With PBEsol ΔSCF on r2SCAN+rVV10 geometries, we obtain for a surface O atom (bonded to 2 Hf; 0.2 Å below the surface's top heavy atom; one of 4 alike) of fluorine-terminated m-HfO2(001) with a bridging F density of 7.6 nm⁻² (remark: its lab check passed, but had no case like this; one of several forms of this termination; the surface is metastable, as it has a lower form) a core-level O 1s binding energy (from the vacuum level, calibrated to one measured line) of 535.79 eV and a core-level O 1s binding-energy shift (relative to the substrate's own line) of -0.72 eV.